Computed values

optPBE-vdW predicts that tetragonal GdMn2Si2 (No. 139) has a volume per atom of 16 A^3/atom.
vdW-DF-cx gives Li2NiIn (F-43m) a volume per atom of 15 A^3/atom.
r2SCAN meta-GGA gives tetragonal Ag3BiSe4 (No. 121) an a of 6.104 Å, a c-axis length of 12.15 Å, a density ρ of 6.227 g/cc, an average distance from each atom to its closest neighbor of 2.625 Å, a shortest center-to-vertex distance in the Se coordination polyhedron of 2.611 Å and a maximum first-shell bond length around selenium of 2.713 Å.
GGA-PBEsol gives rhombohedral Pb2STe4Zn3 (No. 160) a volume per atom of 32 A^3/atom.
r2SCAN+rVV10 gives tetragonal CuHfPd (No. 107) a volume per atom of 16 A^3/atom.
HSE06 hybrid DFT gives cubic CoGeHfLi (No. 216) a lowest q = 0 optical phonon frequency ν_opt (minus sign if imaginary) of 189.7 cm⁻¹.
GGA-PBEsol gives trigonal Co6NiSi2Ta2 (No. 156) a ΔHf of -0.3 eV/atom.
AM05 gives MnAg3 (P4/mmm) a net magnetic moment μ of 0.0 μ_B/atom.
rev-vdW-DF2 gives monoclinic HgN6 (No. 14) ((100) biaxial strain, ε = -0.75%) (remark: doubtful) an electron band mass of 6.83 m_e.
GGA-PBEsol gives monoclinic CdHg4Se2Te4Zn (No. 5) (remark: doubtful: it relaxed to a cell whose proportions differ from the given one's by over 8%) a volume per atom of 28 A^3/atom.
BEEF-vdW predicts that tetragonal AlHfN (No. 129) has a volume per atom of 14 A^3/atom.
r2SCAN+SOC predicts that trigonal AsCuPZr2 (No. 156) has a volume per atom of 17 A^3/atom.